At the LDA level, a two-dimensional (2D) nanosheet of TiZrHf2N4Br4 (remark: doubtful) shows an ionization energy of 6.55 eV.
According to HSE, a two-dimensional (2D) nanosheet of MoSeTe (remark: doubtful) has an ionization energy of 5.15 eV.
According to rSCAN, a sheet of WS2 (+2% biaxial strain in its plane) has an ionization energy of 5.83 eV.
According to GGA-PBE, a sheet of P2Se3 (+2% uniaxial strain in its plane, at right angles to a shortest lattice vector) has an ionization energy of 5.35 eV.
At the HSE06@PBE level, a two-dimensional (2D) nanosheet of GaS (-0.8% uniaxial strain along the shortest lattice vector) shows an ionization energy of 6.79 eV.
According to PBE+SOC, a two-dimensional (2D) nanosheet of InS (uniaxially strained in-plane by -0.75%, normal to a shortest lattice vector) has an ionization energy of 6.26 eV.
According to rSCAN, a two-dimensional (2D) nanosheet of Ti2Hf2S4TeSe3 (+1.5% uniaxial strain along the shortest lattice vector) (remark: doubtful) has an ionization energy of 5.77 eV.
According to GGA-PBE, a two-dimensional (2D) nanosheet of CoF2 has an ionization energy of 5.98 eV.
At the HSE level, a sheet of SbBiSe2Te (remark: doubtful) shows an ionization energy of 5.42 eV.
According to r²SCAN, a two-dimensional (2D) nanosheet of SnSe (both in-plane lattice constants changed by +3%) (remark: doubtful: it relaxed to a cell whose proportions differ from the given one's by over 8%) has an ionization energy of 5.02 eV.
According to GGA-PBEsol, a two-dimensional (2D) nanosheet of MoWS4 (-1% uniaxial strain along the shortest lattice vector) has an ionization energy of 5.80 eV.
According to PBE0@PBE, a two-dimensional (2D) nanosheet of BO2N (uniaxially strained in-plane by +0.5%, normal to a shortest lattice vector) (remark: doubtful) has an ionization energy of 9.07 eV.
According to PBE+D4, a two-dimensional (2D) nanosheet of InTe (lattice fixed to that of InSe) has an ionization energy of 4.92 eV.
According to r²SCAN, a two-dimensional (2D) nanosheet of BiTeI (both in-plane lattice constants changed by +0.75%) (remark: doubtful) has an ionization energy of 5.89 eV.
At the r²SCAN level, a two-dimensional (2D) nanosheet of SnGeHf2O6 (both in-plane lattice constants changed by +0.5%) (remark: doubtful) shows an ionization energy of 6.22 eV.
At the PBE+SOC level, a two-dimensional (2D) nanosheet of Tl2O (both in-plane lattice constants changed by -3%) shows an ionization energy of 4.64 eV.
At the GGA-PBE level, a sheet of InSe shows an ionization energy of 5.40 eV.
According to GGA-PBE, a sheet of Sb3GaSe4Te2 (+3% biaxial strain in its plane) (remark: doubtful) has an ionization energy of 4.98 eV.
At the GGA-PBE level, a two-dimensional (2D) nanosheet of MoS2 (both in-plane lattice constants changed by +2.4%) shows an ionization energy of 5.77 eV.
According to r²SCAN, a two-dimensional (2D) nanosheet of CrI3 has an ionization energy of 6.14 eV.
At the HSE06@PBE level, a two-dimensional (2D) nanosheet of PtHfSSe3 (both in-plane lattice constants changed by +3%) (remark: doubtful) shows an ionization energy of 6.12 eV.
At the LAK level, a sheet of MnBiSbTe4 shows an ionization energy of 4.49 eV.
At the LDA level, a two-dimensional (2D) nanosheet of MnCu2Br6 (both in-plane lattice constants changed by +3%) shows an ionization energy of 6.06 eV.
According to GGA-PBEsol, a sheet of SnO (+2.4% uniaxial strain in its plane, at right angles to a shortest lattice vector, other dimensions held) has an ionization energy of 5.43 eV.
According to PW91, a two-dimensional (2D) nanosheet of W3S4Se2 (remark: doubtful) has an ionization energy of 5.81 eV.
According to r²SCAN, a two-dimensional (2D) nanosheet of ZrS2 (both in-plane lattice constants changed by +0.75%) has an ionization energy of 6.85 eV.
According to HSE06@PBE, a two-dimensional (2D) nanosheet of Ge2S3Se (lattice fixed to that of Sn2S3Se) (remark: doubtful) has an ionization energy of 7.16 eV.
At the GGA-PBE level, a sheet of WCrO6 (remark: doubtful) shows an ionization energy of 8.89 eV.
According to HSE06@PBE, a two-dimensional (2D) nanosheet of BiSnSbTe4 (both in-plane lattice constants changed by +1%) has an ionization energy of 5.06 eV.
At the HSE06@PBE level, a two-dimensional (2D) nanosheet of CdCl2 shows an ionization energy of 9.01 eV.
At the PBE0@PBE level, a two-dimensional (2D) nanosheet of Mo2SSe3 (remark: doubtful) shows an ionization energy of 6.13 eV.
According to HSE, a two-dimensional (2D) nanosheet of TiSSe (lattice fixed to that of ZrSSe) has an ionization energy of 6.41 eV.